Simulation summary

With rSCAN, we obtain for CsRb$_{2}$At$_{3}$ (P$\bar{3}$m1, #164) ((0001) plane strained biaxially by +1%) a strain energy of 0.353 meV per atom and an average of the two in-plane principal stresses (tension taken as positive) of 0.103 GPa.